When HCHO* → HCO* + H* on the Si-terminated Mo3Si(110) surface is calculated with r2SCAN+rVV10//rev-vdW-DF2 (remark: the same calculation in rev-vdW-DF2 missed its lab check), the reaction barrier measured from the adsorbed reactant is 0.62 eV and the Ea,app (from the gas-phase reactant) is -0.76 eV. When the reaction [C6H13S]* + MoO2Cl2 → Cl* + [C6H13S]MoO2Cl at a full inhibitor layer of hexanethiol (bound by HexSH → C6H13S* + ½ H2; 5.6 per nm²) on TiN(100) (clean surface) (simulation cell cross-section 1.78 nm²) is calculated with optB88-vdW//r2SCAN+rVV10 (remark: not checked against measurements; from a constrained structure, not a true saddle; the top may be a constrained point on the way into the layer), the ΔE‡ relative to the separated reactants is 1.55 eV. When gaseous Rh(allyl)(CO)3 (name: (allyl)tricarbonylrhodium) is calculated with binary-encounter-Bethe (BEB) theory on Hartree-Fock orbitals with an ωB97M-V threshold (remark: not checked against measurements; Hartree-Fock's electronic state may differ from DFT's), the σ_ion (total, electron impact, 50 eV) is 17.7 Å², the σ_ion (total, electron impact, 70 eV) is 19.5 Å², the σ_ion (total, electron impact, 100 eV) is 19.7 Å², the σ_ion (total, electron impact, 200 eV) is 16.5 Å², the σ_ion (total, electron impact, 500 eV) is 10.1 Å² and the σ_ion (total, electron impact, 1000 eV) is 6.25 Å². When the gas-phase dissociation Ni(CO)2(py) → Ni(CO)2 + pyridine (py: pyridine) is calculated with PBE0-D3(BJ)//ωB97X-D3(BJ) (remark: not checked against measurements), the bond strength (BDE, 0 K) is 1.08 eV. When gaseous BMe2(NEt2) (name: (diethylamino)dimethylborane) is calculated with ωB97M-V//ωB97X-D3(BJ) (remark: not checked against measurements), the adiabatic ionization energy (AIE) is 8.23 eV. We ran RPBE + transition-state theory with r2SCAN vibrations on a native Si interstitial in HfSi2 [#63] (remark: the same calculation in r2SCAN missed its lab check on diffusion in compounds) and found that its log10(D_defect,a / cm² s⁻¹) at 300 °C is -8.1. We ran rev-vdW-DF2 on the reaction SiCH3* + H* → CH4* + Si* on Ni(111) (remark: not checked against measurements) and found that its reaction energy at infinite separation of the adsorbed species is 0.75 eV. We ran hybrid DFT (HSE06) on a Si dangling bond (backed by three Si) near the interface of SiO2 on Si0.75Ge0.25(001) strained to Si (0.8 Å into the Si0.75Ge0.25 from interface 2, total charge 0, reaction: Si-H → bare Si + H in a nearby bond) (remark: one path at one site in one model; the products have a lower arrangement; this method missed its lab check) and found that its reaction energy (negative = exothermic) is 1.91 eV.